First-principles data

| Crystal | System | Functional | d(Rh–C) at the transition state for the bond being cleaved [Å] | ν‡ (magnitude of the imaginary frequency, fixed slab) [1/cm] | q_ads(TS), net Bader charge [e] | ΔZPE‡ (forward) [eV] |
|---|---|---|---|---|---|---|
| reaction Rh(EtCp)(CO)2* → Rh(EtCp)(CO)* + CO* on Rh(111) precovered with 5.7 NH per nm² | cell cross-section 1.57 nm^2 | rev-vdW-DF2 | 2.55 | 149 | -0.28 | -0.01 |